First-principles data

Task: estimate the harmonic transition-state theory on rev-vdW-DF2 result for H2 dissociation (H2* → 2 H*) on Mo(110) with 1.7 preadsorbed acac ligands per nm² (1.75 nm² cell, acac: acetylacetonate) (remark: this method missed its lab check on clean surfaces' barriers; the search may have missed a lower arrangement of the layer).
Answer: log10 of the forward rate coefficient in s⁻¹ at 200 °C 12.7, log10 of the forward rate coefficient in s⁻¹ at 300 °C 12.8, log10 of the forward rate coefficient in s⁻¹ at 400 °C 12.9, log₁₀(k_−1/s⁻¹), reverse step, per site with θ = 1 for each reacting adsorbate, T = 300 °C 3.2 and log10 of the reactive sticking coefficient at 300 °C, neglecting site blocking by the layer 0.0

Task: estimate the harmonic transition-state theory on optB88-vdW//rev-vdW-DF2 result for the reaction Ru(C2H5)Cp(CO)2* → Ru(C2H5)Cp(CO)* + CO* on Ru(10-15) precovered with 4.1 C2H5 per nm² (1.69 nm² surface supercell) (remark: the same calculation in rev-vdW-DF2 missed its lab check on clean surfaces' barriers; may be too fast, as any rise to the separated fragments isn't counted).
Answer: log10 of the forward rate coefficient in s⁻¹ at 200 °C 11.2, log10 of the forward rate coefficient in s⁻¹ at 300 °C 11.5 and log10 of the forward rate coefficient in s⁻¹ at 400 °C 11.8

Q: What does harmonic transition-state theory on r²SCAN+rVV10//rev-vdW-DF2 give for the reaction Ir(EtCp)(chd)* + O* → Ir(EtCp)* + cyclo[CH(O)CHCH2CH2CHCH]* on Ir(111) precovered with 7.4 O per nm² (1.61 nm² cell, chd: 1,3-cyclohexadiene) (remark: the same calculation in rev-vdW-DF2 missed its lab check on clean surfaces' barriers; includes a transfer of charge that depends on the cell, and is probably overstated; an adsorbed state may be short-lived; DFT didn't follow the whole path; may be too fast, as any rise to the separated fragments isn't counted)?
A: The base-10 logarithm of the per-site forward rate constant in s⁻¹ at 200 °C and unit coverages is -1.3, the base-10 logarithm of the per-site forward rate constant in s⁻¹ at 300 °C and unit coverages is 1.0 and the base-10 logarithm of the per-site forward rate constant in s⁻¹ at 400 °C and unit coverages is 2.6.

Q: What does harmonic transition-state theory on optB88-vdW//rev-vdW-DF2 give for the reaction CH3CH2I* → CH3CHI* + H* on Rh(111) precovered with 1.9 (Cp) per nm² (1.57 nm² cell) (remark: the same calculation in rev-vdW-DF2 missed its lab check on clean surfaces' barriers; only an estimate, as no saddle converged; may be too fast, as any rise to the separated fragments isn't counted; a reactant or product has no intact minimum; further bonds break past the saddle)?
A: The log10 of the forward rate coefficient in s⁻¹ at 200 °C is 9.1, the log10 of the forward rate coefficient in s⁻¹ at 300 °C is 9.7 and the log10 of the forward rate coefficient in s⁻¹ at 400 °C is 10.1.